DFT results

DFT-r2SCAN gives an O atom (of a hydroxyl; neighbours Ga at 2.07 Å (which has 5 O), Zn at 2.15 Å (4 O), In at 2.46 Å (5 O); H at 0.970 Å; 0.97 Å from the defect) at interstitial H (charge -1; as a hydroxyl; nearest metals Ga at 2.4 Å, Zn at 2.6 Å, In at 2.8 Å, Zn at 3.3 Å and Zn at 3.4 Å) in a-InGaZnO4 (low density, 4.75 g/cc) (remark: such values missed their lab check; a learned potential made the glass; metals trap two of the electrons, and in HSE06 such forms are almost never as stable as charge +1; includes a lasting rearrangement of the glass) a quadrupole coupling C_Q of ¹⁷O of -5.69 MHz and a field-gradient asymmetry η of 0.57.